- second transition state in the aqueous oxidation of the Si-Sb bond of SiH2(OH)-SbH2 (a cluster model of antimony-doped silicon) by peracetic acid, 3 further explicit waters, etchant at 1 mol/L, multistep oxidation; at this point: H transfer: ωB97M-V/SMD//B3LYP-D4 Si–Sb(leaving group) Wiberg bond index 0.75, intrinsic atomic orbital partial charge on the central silicon atom 1.00 e, intrinsic atomic orbital (IAO) charge of the departing antimony 1.18 e
- the first transition state in the aqueous cleavage of the Si-Sb bond of SiH2(OH)-SbH2 (a cluster model of antimony-doped silicon) by HF, 3 further explicit waters, etchant at 1 mol/L, associative path; at this point: Si-F forms and 2 H transfers: ωB97M-V/SMD//B3LYP-D4 Si–Sb(leaving group) Wiberg bond index 0.93, intrinsic atomic orbital partial charge on the central silicon atom 0.91 e, intrinsic atomic orbital (IAO) charge of the departing antimony 0.08 e, Wiberg index of the developing Si···F bond 0.32
- the first intermediate in the aqueous cleavage of the Si-Sb bond of SiH2(OH)-SbH2 (a cluster model of antimony-doped silicon) by OH⁻, 3 further explicit waters, etchant at 1 mol/L, associative path; at this point: adduct: ωB97M-V/SMD//B3LYP-D4 Si–Sb(leaving group) Wiberg bond index 0.46, intrinsic atomic orbital partial charge on the central silicon atom 1.20 e, intrinsic atomic orbital (IAO) charge of the departing antimony -0.37 e
- first transition state in the aqueous oxidation of the Si-Sb bond of SiH2(OH)-SbH2 (a cluster model of antimony-doped silicon) by HO2⁻, 3 further explicit waters, etchant at 1 mol/L, multistep oxidation; at this point: Si-O forms: ωB97M-V/SMD//B3LYP-D4 Si–Sb(leaving group) Wiberg bond index 0.97, intrinsic atomic orbital partial charge on the central silicon atom 0.86 e, intrinsic atomic orbital (IAO) charge of the departing antimony 0.17 e, Wiberg index of the developing Si···O bond 0.13
- the first transition state in the aqueous oxidation of the Si-Sb bond of SiH2(OH)-SbH2 (a cluster model of antimony-doped silicon) by H2O2, 3 further explicit waters, etchant at 1 mol/L, multistep oxidation; at this point: Si-O forms and H transfer: ωB97M-V/SMD//B3LYP-D4 Si–Sb(leaving group) Wiberg bond index 0.89, intrinsic atomic orbital partial charge on the central silicon atom 0.91 e, intrinsic atomic orbital (IAO) charge of the departing antimony 0.09 e, Wiberg index of the developing Si···O bond 0.32
- the intermediate in the aqueous oxidation of the Si-Sb bond of SiH2(OH)-SbH2 (a cluster model of antimony-doped silicon) by HO2⁻, 3 further explicit waters, etchant at 1 mol/L, multistep oxidation; at this point: adduct: ωB97M-V/SMD//B3LYP-D4 Si–Sb(leaving group) Wiberg bond index 0.59, intrinsic atomic orbital partial charge on the central silicon atom 1.11 e, intrinsic atomic orbital (IAO) charge of the departing antimony -0.25 e